* lutetium silicide (LuSi) (Cmcm): SevenNet-0 (machine-learned potential) cell volume per atom 20.2 Å3/atom
* LiC2O2 (C2/m), +2% (010) biaxial strain: HISS cell volume per atom 11.4 Å3/atom
* In4N2PAs (I-4), -1.5% (001) biaxial strain: HSEsol cell volume per atom 19.7 Å3/atom
* lanthanum aluminum germanide (La3Al4Ge2) (P-62m): SCAN+rVV10 cell volume per atom 22.7 Å3/atom
* Y6AsPSe4 (C2/m): N12 cell volume per atom 22.7 Å3/atom
* silver mercury indium telluride (AgHg2InTe4) (I-42m): PET-OMAD-S (machine-learned potential) cell volume per atom 33.9 Å3/atom
* scandium aluminum nitride (ScAlN2) (P3m1), uniaxial strain ε = -2.25% along [11-20]: GGA-PBEsol cell volume per atom 12.2 Å3/atom
* InBN2 (P-4m2): PET-MAD-S 1.6 (machine-learned potential) cell volume per atom 9.9 Å3/atom